Calculated properties

Calculations on ordered Mg0.5Zn0.5Se [Pna2_1] with PBEsol+U yield a hole eff. mass (directional harmonic avg.) of 0.398 m_e.

With HSE06, we obtain for intermetallic NpAl4 [Imma] (remark: not the ground state) an electronic density of states near the Fermi level (within about 0.4 eV) of 0.294 states/eV per atom, a degree of spin polarisation around EF of -0.48 % and a highest spin magnetic moment among all atomic sites of 3.585 μB.